DFT results

PBEsol run on MgNiF₄ (Cmmm, no. 65), (100) face, 9.9 Å film (remark: doubtful: it includes the strain energy of another functional's geometry) finished: surface energy = 0.72 J/m2
PBE+D3 run on Na₂Li₂Ba₃SrH₁₂ (P4̄m2, no. 115), neutral lithium antisite on the sodium site, 40-atom cell, from the pure elements (remark: doubtful: it includes the strain energy of another functional's geometry) finished: formation energy = -0.82 eV
PBEsol run on LuScSi₂O₇ (C2, no. 5), neutral oxygen vacancy (site 2 of 4), 33-atom cell finished: largest shift of a host atom = 0.199 Å
PBEsol run on Fe (Fm3̄m, no. 225) (remark: doubtful) finished: bulk modulus = 320 GPa; vs observed: Fe (α (bcc), Im-3m): bulk modulus = 167 GPa (300 K)
PBEsol run on Pt₆STe₅ (Cm, no. 8), (010) face, 17.5 Å film finished: surface energy = 1.04 J/m2
HSE06 run on PbHfS₃ (Pnma, no. 62), (010) face, 3.8 Å film finished: electron affinity = 3.76 eV
LDA (VWN) run on Hf₃C₂N (I4/mmm, no. 139), (001) face, 6.9 Å film finished: computed band gap = 0.00 eV
PBEsol run on PdNb₂S₃Se₃, 2D sheet finished: density of states within about 0.4 eV of the Fermi level = 0.185 states/eV per atom
WC run on ordered Ga₀.₆Al₀.₄P (R3m, no. 160), (112̄0) face, 3.9 Å film (remark: doubtful: it includes the strain energy of another functional's geometry) finished: surface energy = 0.77 J/m2
PET-OMAD-S+D3(BJ) (machine-learned potential) run on BiSbSeTe2 (P2/m), sheet, 1 layer finished: cleavage energy = 0.70 J/m2
AM05 run on ordered Ga₀.₅Al₀.₅Sb (Pm, no. 6), neutral antimony antisite on the gallium site (site 2 of 3), 24-atom cell, from the pure elements (remark: doubtful: it includes the strain energy of another functional's geometry) finished: formation energy = 1.59 eV
HSE06@PBE run on Ca₂SbCl (P3m1, no. 156), (112̄0) face, 6.9 Å film finished: computed band gap = 1.66 eV
PBEsol run on ordered Ge₀.₇Si₀.₃ (Cm, no. 8), phosphorus dopant on a silicon site (next to 3 Ge and 1 Si), 1 in 9 finished: lattice constant a = 6.828 Å, lattice constant b = 19.69 Å, lattice constant c = 3.974 Å, mean distance from the doped site to its 4 nearest neighbours = 2.392 Å, change in volume per atom = 0.004 %
PBE+D3(BJ) run on CdCl₂ (R3̄m, no. 166), 2D sheet, 2 layers finished: mean distance to the nearest neighbour = 2.656 Å, height between the outermost atoms = 8.822 Å, mean spacing of the layers = 5.904 Å
PBEsol run on zincblende InN finished: bulk modulus = 137 GPa; vs observed: InN (wurtzite, P63mc): bulk modulus = 140 GPa (X-ray)
PBEsol run on CoFe (R3̄m, no. 166) finished: net magnetic moment = 1.96 μB/atom; vs observed: CoFe (CuZn type, Pm-3m): saturation moment per atom = 2.35 μB (0 K, ordered state)